HSE06 on r²SCAN geometries gives an O atom (bonded to 1 In and 2 Ga; 3.95 Å from the defect) at interstitial H (charge +1; as a hydroxyl; nearest metals In at 2.8 Å, In at 2.8 Å, Ga at 2.8 Å, In at 2.9 Å and Ga at 2.9 Å) in low-density a-InGaZnO4 (ρ = 4.75 g/cm³) (remark: such values missed their lab check; a learned potential made the glass) a ¹⁷O quadrupole coupling C_Q (eQV_zz/h) of 4.86 MHz.